Compound, Symmetry, System, Theory, Remark, Result
ordered Sb2S0.5Te2.5, No. 12, "free-standing 2D crystal, 1 layer", N12-SX, -, calculated smallest direct gap 1.177 eV
WMoS3Se, Pm, "sheet, 1 layer", PBE0@PBE, -, calculated smallest direct gap 2.971 eV
AuFrI2Cl, No. 139, "(100)-oriented surface, 8.1 Å film", HSE06, -, calculated smallest direct gap 2.029 eV
PdNa2H6, No. 225, "(111)-oriented surface, 4.2 Å film", HSE06, -, calculated smallest direct gap 4.946 eV
In2TeS4, No. 87, "(100)-oriented surface, 10.9 Å film", HLE17, -, calculated smallest direct gap 1.885 eV
ZrHf2S3Se3, No. 157, -, HSE06+D3, -, calculated smallest direct gap 2.284 eV; hole mass (harmonic mean over directions) 0.315 m_e
TiHf3S5Se3, No. 8, "free-standing 2D crystal, 2 layers", HSEsol, -, calculated smallest direct gap 1.098 eV
NaCl-type RaO, -, "(110)-oriented surface, 10.0 Å film", SCAN+rVV10, -, calculated smallest direct gap 1.438 eV
KHBr2, P63/mmc, "(11-20) surface, 12.8 Å film", HSEsol, -, calculated smallest direct gap 5.518 eV
Pb3SeTe2, No. 59, -, HSE03, -, calculated smallest direct gap 0.880 eV
WSrBa2O6, No. 12, "(010)-oriented surface, 6.0 Å film", r²SCAN, -, calculated smallest direct gap 2.896 eV
AlIn2As3, No. 186, "(10-10)-oriented surface, 7.3 Å film", HISS, -, calculated smallest direct gap 1.912 eV
CuGeAsS, No. 160, "(11-20)-oriented surface, 9.6 Å film", r2SCAN+SOC, -, calculated smallest direct gap 0.445 eV
ZrRb2Cl2I4, No. 12, "(001)-oriented surface, 12.8 Å film", GGA-PBEsol, -, calculated smallest direct gap 2.005 eV
SbSeCl, No. 166, "free-standing 2D crystal, 5 layers", LDA (VWN), -, calculated smallest direct gap 0.803 eV
CuNiSr2P2, No. 187, "(11-20)-oriented surface, 4.0 Å film", HSE06, doubtful, calculated smallest direct gap 0.721 eV